{"formula": "θ-Al2Cu", "xc": "DFT-PBEsol", "average DOS within approximately ±0.4 eV of the Fermi level [states/eV per atom]": 0.321}
{"formula": "Sc6Au4AlIn", "sg": "I4/mmm", "xc": "vdW-DF3-opt2", "average DOS within approximately ±0.4 eV of the Fermi level [states/eV per atom]": 0.787}